Simulation summary

Q: What does rev-vdW-DF2 give for solid Eu(C4H14NSi2)3(thf)2 (C4H14NSi2 has SMILES C[SiH](C)[N-][SiH](C)C) (molecular crystal, space group P21/c, 4 formula units per primitive cell)?
A: The ⟨Eu–N⟩ is 2.308 Å, the ⟨Eu–O⟩ is 2.443 Å, the shortest intermolecular silicon–hydrogen contact distance is 3.12 Å, the shortest nonbonded H...H distance between molecules is 2.15 Å and the shortest intermolecular carbon–hydrogen contact distance is 2.86 Å.